{"compound": "Si", "space_group": "P6_3/mmc", "system": "cleavage fracture on (0001) planes, hexagonal-diamond structure, cut between atomic planes 2.37 Å apart", "method": "r2SCAN", "rigid separation energy (at a rigid opening of 1.4 Å) [J/m²]": 2.593, "rigid separation energy (at a rigid opening of 1.9 Å) [J/m²]": 3.006, "rigid separation energy (at a rigid opening of 2.6 Å) [J/m²]": 3.200, "rigid separation energy (at a rigid opening of 3.6 Å) [J/m²]": 3.256, "rigid separation energy (rigidly separated, far apart) [J/m²]": 3.266}